Simulation summary

| Crystal | Space group | Theory | Remark | Result |
|---|---|---|---|---|
| hexagonal SrAg3AlGa | #194 | HSE06 | doubtful | density of states within about 0.4 eV of the Fermi level 0.367 states/eV per atom |
| Nb3VNi8 | Immm | r2SCAN | - | density of states within about 0.4 eV of the Fermi level 0.581 states/eV per atom; highest zone-centre vibration of the computed cell 271.1 cm⁻¹ |